First-principles data

When the etch step (*O)3Si(OH) + HF(g) + H2O(g) → (*O)2SiF(OH) + *OH + H2O(g) (HF breaking the Si-O back bond, with H2O as the proton's relay) on noncrystalline SiO2 with a mixed termination of Me3SiO (2.1 per nm²) and OH (2.1 per nm²) (scission of the 1.61 Å bond at the Si with starting Si-O bonds of 1.60, 1.61, 1.62 and 1.65 Å, in-plane cell area 1.45 nm²) is calculated with transition-state theory on HSE06-D3(BJ)//r2SCAN+rVV10 with a ωB97M-V cluster correction (remark: r2SCAN+rVV10 missed its lab check on barriers; a higher saddle may lie on the way; a lower path may exist; one patch of a glass that a learned potential made; one site of one small amorphous model; the products lie above the transition state), the log₁₀ of the surface reaction rate constant k (s⁻¹) from the adsorbed state at 25 °C is -12.3, the log₁₀ of the surface reaction rate constant k (s⁻¹) from the adsorbed state at 250 °C is -1.3 and the log₁₀ of the surface reaction rate constant k (s⁻¹) from the adsorbed state at 600 °C is 4.6.